According to r2SCAN on HSE06 geometries, a pair made of In replacing Hf and Si replacing Hf (InHf–SiHf) in m-hafnium(IV) oxide (charge 0, spin 1/2, about C1 symmetry, nucleus: Hf with 7 O at 2.02 to 2.33 Å, 3.54 Å from the atom with the most spin) (remark: a lower, rearranged state exists) has a N↑ − N↓ in the atom's Voronoi cell of -0.001 electrons. According to PBEsol on HSE06 geometries, a pair made of Al replacing Si and Hf replacing Si (AlSi–HfSi) in beta-trisilicon tetranitride (space group P63/m) (charge 0, spin 1/2, about Cs symmetry, nucleus: Hf with 5 N at 1.97 to 2.78 Å, part of the defect, 2.02 Å from the atom with the most spin) has a N↑ − N↓ in the atom's Voronoi cell of -0.003 electrons. At the HSE level, a pair made of an As antisite on the Ga site and Sn replacing Ga (AsGa–SnGa) in zinc-blende gallium monoarsenide (charge 0, spin 1/2, about Cs symmetry, nucleus: Ga with 4 As at 2.45 to 2.46 Å, 8.1 Å from the atom with the most spin, mean of 2 alike) shows a N↑ − N↓ in the atom's Voronoi cell of 0.005 electrons, a s-orbital spin population in the atom's PAW sphere of 0.003 electrons and an atomic p spin population ρ_p (PAW sphere) of 0.002 electrons. According to PBEsol on HSE06 geometries, Cu on La's site in hexagonal La2O3 (space group P-3m1) (charge +2, spin 1, about C1 symmetry, nucleus: La with 7 O at 2.33 to 2.77 Å, 2.75 Å from the atom with the most spin) (remark: a lower, rearranged state exists) has a N↑ − N↓ in the atom's Voronoi cell of -0.010 electrons. According to PBEsol on HSE06 geometries, a pair made of C replacing O and N replacing O (CO–NO) in monoclinic zirconium(IV) oxide (charge +2, spin 1/2, on the O site with 3 Zr at a mean 2.09 Å and the O site with 3 Zr at a mean 2.09 Å, about C1 symmetry, nucleus: Zr with 6 O at 2.04 to 2.29 Å and 1 C at 2.41 Å, 2.41 Å from the atom with the most spin) has a N↑ − N↓ in the atom's Voronoi cell of 0.059 electrons. At the HSE level, Si on Ga's site next to a vacancy of Ga in zinc-blende GaP (space group F-43m) (charge 0, spin 1, about Cs symmetry, nucleus: P with 3 Ga at 2.35 Å, with the most spin, mean of 2 alike) shows a N↑ − N↓ in the atom's Voronoi cell of 0.609 electrons, a s-orbital spin population in the atom's PAW sphere of 0.028 electrons, an atomic p spin population ρ_p (PAW sphere) of 0.322 electrons and a d contribution to the site's PAW-sphere spin magnetisation of -0.001 electrons. According to PBEsol on HSE06 geometries, Cr replacing Ti (CrTi) in tetragonal strontium titanium trioxide (charge -1, spin 3/2, about C1 symmetry, nucleus: Cr with 6 O at 1.97 to 1.99 Å, part of the defect and with the most spin) (remark: some of the distortion may be the host's own; its structure isn't quite that of the measured centre) has a N↑ − N↓ in the atom's Voronoi cell of 2.492 electrons. According to PBEsol on HSE06 geometries, Ti in an interstitial position (Ti_{i}) in diamond-cubic germanium (at the measured lattice, charge +1, spin 3/2, about Td symmetry, nucleus: Ti with 10 Ge at 2.57 to 2.88 Å, part of the defect and with the most spin) has a N↑ − N↓ in the atom's Voronoi cell of 1.480 electrons. At the DD-PBE0 on HSE06 geometries level, substitutional Hf (HfC) in carbon (C) (space group Fd-3m) (charge +1, spin 1/2, about Cs symmetry, nucleus: Hf with 12 C at 1.89 to 2.66 Å, part of the defect, 1.89 Å from the atom with the most spin) shows a N↑ − N↓ in the atom's Voronoi cell of 0.135 electrons. At the HSE level, W replacing Hf (WHf) in hafnium zirconate (HfZrO4) (space group Pc) (polar orthorhombic phase, Hf and Zr in alternate (001) planes, charge +1, spin 1/2, about C1 symmetry, nucleus: Zr with 7 O at 2.03 to 2.28 Å, 3.49 Å from the atom with the most spin) shows a N↑ − N↓ in the atom's Voronoi cell of 0.002 electrons, a s-orbital spin population in the atom's PAW sphere of 0.001 electrons and a d contribution to the site's PAW-sphere spin magnetisation of 0.001 electrons. At the HSE level, Cr replacing Si (CrSi) in 3C-carborundum (space group F-43m) (3C polytype, charge +1, spin 1/2, about D2d symmetry, nucleus: Cr with 4 C at 1.89 to 1.90 Å, part of the defect and with the most spin) shows a N↑ − N↓ in the atom's Voronoi cell of 1.263 electrons, a s-orbital spin population in the atom's PAW sphere of 0.013 electrons, an atomic p spin population ρ_p (PAW sphere) of -0.010 electrons and a d contribution to the site's PAW-sphere spin magnetisation of 1.245 electrons. At the HSE level, Al on Si's site next to interstitial Li in alpha-quartz SiO2 (space group P3221) (charge +1, spin 1/2, about C1 symmetry, nucleus: Si with 4 O at 1.59 to 1.69 Å, 1.69 Å from the atom with the most spin) (remark: HSE06, which gave the structure, may spread the hole too far) shows a N↑ − N↓ in the atom's Voronoi cell of -0.015 electrons, a s-orbital spin population in the atom's PAW sphere of -0.004 electrons, an atomic p spin population ρ_p (PAW sphere) of -0.010 electrons and a d contribution to the site's PAW-sphere spin magnetisation of -0.005 electrons.